Calculated properties

compound  functional  remark  nearest-neighbour Cl_ads–Rh_surf distance [Å]  nearest-neighbour Si_ads–Rh_surf distance [Å]  length of the Cl–Si bond in the adsorbed state [Å]  length of the Si–H bond in the adsorbed state [Å]
SiHCl₂/Rh(211)  rev-vdW-DF2  some starts fell apart, so it may be short-lived  2.42  2.39  2.28  1.49